Simulation summary

We ran DFT-PBEsol on GeO₄Ti (#65) (lattice fixed to that of ZrGeO₄) and found that its reciprocal of the direction-averaged inverse hole effective mass is 1.792 mₑ.
We ran SOGGA on Br₈C₁₀ (#14) and found that its reciprocal of the direction-averaged inverse hole effective mass is 1.729 mₑ.
We ran DFT (LDA) on Sn2SeTe (Pmn21) (+2.4% uniaxial strain along [100]) and found that its reciprocal of the direction-averaged inverse hole effective mass is 0.293 mₑ.
When C₆H₄ClN₃ (#2) (under an applied pressure of 0.5 GPa) is calculated with r2SCAN+rVV10 (remark: doubtful), the reciprocal of the direction-averaged inverse hole effective mass is 4.060 mₑ.
We ran r2SCAN+D3(BJ) on LuI3 (P63/m) (+5.4% shear strain between [0001] and [11-20]) and found that its reciprocal of the direction-averaged inverse hole effective mass is 0.501 mₑ, its energy difference ΔE with respect to the unstrained lattice is 3.231 meV/atom and its shearing stress (τ) is 0.438 GPa.
When Br₃CF (#62) (under an applied pressure of 1.5 GPa) is calculated with HSE06+D3(BJ) (remark: doubtful), the reciprocal of the direction-averaged inverse hole effective mass is 2.657 mₑ.
We ran vdW-DF-C09 on C₁₅H₁₅N₃O₂ (#2) (under an applied pressure of 3 GPa) and found that its reciprocal of the direction-averaged inverse hole effective mass is 2.230 mₑ.
When ordered Al₀.₇₅Ga₀.₂₅GeSe (#166) is calculated with rVV10 (remark: doubtful: the gap is so narrow that the bands may be inverted), the reciprocal of the direction-averaged inverse hole effective mass is 0.120 mₑ.
We ran DFT-PBEsol on the magnesium lanthanum zirconium oxide MgLa₂ZrO₆ (#148) and found that its reciprocal of the direction-averaged inverse hole effective mass is 1.108 mₑ and its optical transition energy (median) is 8.073 eV.
We ran DFT-PBEsol on ordered Cd₀.₇₅Zn₀.₂₅S₀.₇₅Se₀.₂₅ (#38) and found that its reciprocal of the direction-averaged inverse hole effective mass is 0.262 mₑ and its optical transition energy (median) is 5.298 eV.
When the strontium nickel oxide SrNiO₃ (#186) is calculated with DFT (r2SCAN) (remark: doubtful), the reciprocal of the direction-averaged inverse hole effective mass is 1.793 mₑ.
We ran DFT-PBEsol on CuFSeSr (#129) (remark: doubtful) and found that its reciprocal of the direction-averaged inverse hole effective mass is 0.607 mₑ.